AM05 run on GeSiTa2Ti2 in P4mm finished: calculated electronic band gap = 0.0 eV
MVS run on AsKP2Zn4 in P4/mmm finished: calculated electronic band gap = 1.2 eV
HSE03 run on IrPt3Rh4 in R-3m, at 3 GPa finished: calculated electronic band gap = 0.0 eV
hybrid DFT (HSE06) run on Nb2RhTa3 in P4/mmm finished: calculated electronic band gap = 0.0 eV
hybrid DFT (HSE06) run on AlGaTe3 in Cc, (100) plane strained biaxially by +2% finished: calculated electronic band gap = 1.2 eV
DFT-PBEsol run on Be2Zn2TeSe3 in Pm finished: calculated electronic band gap = 1.4 eV
r2SCAN+SOC run on AgLaLi2P2 in P-3m1, -3% uniaxial deformation along [0001] finished: calculated electronic band gap = 0.7 eV
hybrid DFT (HSE06) run on Al4N2PSb in P-4m2 finished: calculated electronic band gap = 0.0 eV
hybrid DFT (HSE06) run on IrAsTe in Pmn21, +1% biaxial strain in the (100) plane finished: calculated electronic band gap = 0.6 eV
PBEsol+D3(BJ) run on alpha-ILiO3 finished: calculated electronic band gap = 3.6 eV; vs measured: optical gap = 4.0 eV (single crystal, approximate one-photon absorption edge)
r2SCAN+D3(BJ) run on Na3O4Re in I-42m finished: calculated electronic band gap = 2.0 eV
PBE0-1/3 run on MgBe2P2 in P-3m1 finished: calculated electronic band gap = 2.4 eV